Calculated properties

We ran r²SCAN on a neutral Ge antisite on the Te site (GeTe) in monoclinic Ba$_{4}$GeTeI$_{2}$ (space group No. 10) (32-site supercell, all Δμ = 0 relative to the elemental phases) and found that its formation enthalpy is 3.51 eV.

We ran r2SCAN+SOC on neutral interstitial Sn (Sn$_{i}$) in monoclinic SnGaAg$_{4}$ (space group No. 12) (24-site supercell, all Δμ = 0 relative to the elemental phases) (remark: doubtful: it includes the strain energy of another functional's geometry) and found that its formation enthalpy is 1.37 eV.

When an Al dopant on a Ge site (AlGe) in orthorhombic Ca$_{2}$GeS$_{4}$ (space group No. 40) (1 out of 4) is calculated with HSE, the calculated max. energy gap near E$_{F}$ is 3.656 eV and the calculated ε(lowest unoccupied) − ε(highest occupied) is 0.000 eV.

We ran HSE on a neutral Sb antisite on the As site (SbAs) in hexagonal ZrHfSbAs (space group No. 186) (supercell of 32 atoms) and found that its D(E) averaged from about 0.4 eV below to about 0.4 eV above E$_{F}$ is 0.245 states/eV per atom.